Calculated properties

We ran rev-vdW-DF2 on Ni2(C5H5)2(CO)2(cr) (molecular crystal, P-1, Z = 4 (primitive cell), ordered model of the disordered structure) and found that its average Ni–C bond length is 2.047 Å, its mean bridged Ni-Ni distance is 2.359 Å, its shortest intermolecular O···H distance is 2.38 Å, its minimum intermolecular H–H distance is 2.10 Å, its shortest intermolecular C···H distance is 2.80 Å and its shortest intermolecular Ni···C distance is 3.85 Å.